Within HSE06 with independent particles, at long wavelengths, BiRuF₆ in R3̄, No. 148 is found to have a static birefringence Δn (HSE06, IPA) of 0.017 and an independent-particle refractive index n(λ → ∞) from the HSE06 band structure of 1.70.
Within HSE06 with independent particles, at long wavelengths, Ba₂AgF₈ in Immm, No. 71 is found to have a static birefringence Δn (HSE06, IPA) of 0.300 and an independent-particle refractive index n(λ → ∞) from the HSE06 band structure of 1.72.
Pb5Cu2Se6 in P4mm was studied in HSE06 with independent particles, at long wavelengths, where its static birefringence Δn (HSE06, IPA) equals 0.296 and its independent-particle refractive index n(λ → ∞) from the HSE06 band structure equals 3.67.
rhombohedral LaFeO₃ was studied in HSE06 with independent particles, at long wavelengths, where its static birefringence Δn (HSE06, IPA) equals 0.062 and its independent-particle refractive index n(λ → ∞) from the HSE06 band structure equals 2.18.